compound & space group & system & functional & wavenumber of the lowest-lying optical phonon at the Brillouin zone centre (negative if imaginary) [cm-1] \\
\hline
Rb2Ag2SeTe & P-6m2 & - & HSE06 & 36.77 \\
delafossite ScCuO2 & R-3m & (11-20) in-plane biaxial strain of +0.5% & HSE06 & 139.8 \\